Simulation summary

When Si substituting for Al at the coincidence interface of RuAl(110) with Ti-terminated TiN(111) (solute at its lowest-energy site, one per 1.64 nm², with TiN strained 1.7% and -1.2% to fit a 13:21 surface-cell match at 11.3° rotation) is calculated with r2SCAN meta-GGA (remark: an idealized interface, with no sites tried inside the TiN), the shortest Si-Ru distance from the solute is 2.35 Å, the shortest Si-Ti distance from the solute is 2.58 Å, the shortest Si-Al distance from the solute is 2.81 Å, the Bader charge of the Si solute is 0.36 e, the Hirshfeld magnetic moment of the Si solute is 0.00 μB and the Voronoi volume of the Si solute is 12.7 Å³.